| crystal | functional | result |
|---|---|---|
| Sn_Si in the film at the a-Ti0.62Si0.38/Si interface (sample 2, site 8, neighbors: 8 Ti, 1 Si) | r²SCAN (VASP, relaxed, force limit: 0.01, spin orbit: False) | E_seg (bulk → site) 0.788 eV; electron injection barrier shift 0.0391 eV; dopant-induced volume change 4.48 Å3 |
| sample 11 of the contact of amorphous Ti0.50Si0.50 on silicon with Si replaced by In at plane 3, site 1 (4 Si neighbours) | r²SCAN (VASP, relaxed, spin orbit: False) | E_seg (bulk → site) -0.75 eV; electron injection barrier shift 0.156 eV; dopant-induced volume change 2.58 Å3 |
| sample 21 of the contact of amorphous Ti0.50Si0.50 on silicon with Si replaced by S at plane 3, site 2 (4 Si neighbours) | HSE06 with spin–orbit coupling | E_seg (bulk → site) -1.72 eV; electron injection barrier shift -0.645 eV |
| boron impurity in a cavity of the amorphous Ti0.50Si0.50 overlayer at its contact with the silicon substrate (site 2, neighbouring 1 Ti and 2 Si, sample 4) | r²SCAN (VASP, relaxed) | E_seg (bulk → site) -0.775 eV; electron injection barrier shift 0.235 eV; dopant-induced volume change 15.2 Å3 |
| Sb substituting for Si on the film side of the a-Ti0.33(Si,Ge)0.67/Si0.5Ge0.5 contact (site 7, coordinated to 4 Ti, 2 Ge and 2 Si, sample 4) | PET-MAD (a learned potential, unrelaxed) | E_seg (bulk → site) -0.0552 eV |
| wide model 7 of the a-Ti0.50(Si,Ge)0.50/Si0.5Ge0.5 interface with Ga_Ge in plane 3 (site 5, first shell of 2 Ge and 2 Si) | HSE06 (our DFT code, unrelaxed) | E_seg (bulk → site) -0.334 eV; electron injection barrier shift 0.299 eV |
| As-for-Si substitution in layer 4 of wide a-Ti0.50(Si,Ge)0.50/Si0.5Ge0.5 interface sample 1 (site 1, NN: 2 Ge + 2 Si) | r²SCAN (VASP, relaxed) | E_seg (bulk → site) -0.682 eV; electron injection barrier shift -0.402 eV; dopant-induced volume change 2.53 Å3 |
| Se-for-Ge substitution on the amorphous side of the Ti0.50(Si,Ge)0.50/Si0.5Ge0.5 junction (sample 21, site 1, local environment: 3 Ti, 1 Ge, 3 Si) | PET-MAD (a learned potential, unrelaxed) | E_seg (bulk → site) -1.38 eV |
| phosphorus dopant replacing silicon at site 7 of atomic plane 4 (coordinated by 4 Si) at the interface between silicon and amorphous Ti0.50Si0.50, wide sample 5 | r²SCAN (VASP, relaxed) | E_seg (bulk → site) -0.389 eV; electron injection barrier shift -0.471 eV; dopant-induced volume change -2.07 Å3 |
| S-for-Si substitution in layer 3 of wide a-Ti0.50(Si,Ge)0.50/Si0.5Ge0.5 interface sample 1 (site 4, NN: 1 Ge + 3 Si) | PET-MAD (a learned potential, unrelaxed) | E_seg (bulk → site) -0.632 eV |
| sample 3 of the contact of amorphous Ti0.50Si0.50 on silicon with Si replaced by As at plane 5, site 1 (4 Si neighbours) | r²SCAN (VASP, relaxed) | E_seg (bulk → site) -0.00776 eV; electron injection barrier shift -0.380 eV; dopant-induced volume change 3.60 Å3 |
| phosphorus interstitial at site 1 (1 Ti, 2 Ge and 4 Si neighbours) in an amorphous Ti0.50(Si,Ge)0.50 contact layer on Si0.5Ge0.5 (sample 14) | PET-MAD (a learned potential, unrelaxed) | E_seg (bulk → site) 3.11 eV |